DFT results

## MgBr2 in P-3m1
r2SCAN+rVV10 results
net moment: 0.0 μB/atom

## orthorhombic CsFeSiO4 in Pna2_1
r2SCAN+U results
shear modulus: 20 GPa
Young's modulus: 53 GPa

## orthorhombic YNiIn2 in Cmcm
DFT-r2SCAN results
shear modulus: 45 GPa
Young's modulus: 114 GPa

## Ni4Pt4Cu6Sb5 in I-4
DFT-r2SCAN results
volume: 15 Å³/atom

## rhombohedral KPaP2 in R-3m
HSEsol results
volume: 27 Å³/atom

## hexagonal BaCuSi in P6_3/mmc
DFT-r2SCAN results
volume: 25 Å³/atom

## CoSc5Se5 in C2/m
DFT-PBEsol results
bulk modulus: 73 GPa

## ThTi2O6 in P-31m, neutral O vacancy, O-rich
DFT-r2SCAN results
defect formation energy: 5.9 eV

## tetragonal ThAu2TlAl in P4/nmm
DFT-r2SCAN results
bulk modulus: 98 GPa

## orthorhombic Li2Ni4GeSi(001) surface in Pmmn
RPBE results
adsorption energy of O by RPBE: -0.22 eV
adsorption energy of CO by RPBE: -1.55 eV
adsorption energy of O less that of CO by RPBE: 1.32 eV

## monoclinic Ca5LaCoGe5 in P2_1/m
DFT-r2SCAN results
volume: 25 Å³/atom

## rhombohedral La2MgSnO6 in R-3
DFT-r2SCAN results
net moment: 0.0 μB/atom